Compound  Space group  Method  Remark  ΔE_mix vs. Pm-3m CsPbBr3 and Pm-3m CsSnBr3 [meV atom⁻¹]
trigonal Br9 Cs3 Pb2 Sn1  P-3m1, trigonal  MACE-MPA-0 (machine-learned potential)  doubtful: the cell and its end members may not have kept one structure  2.083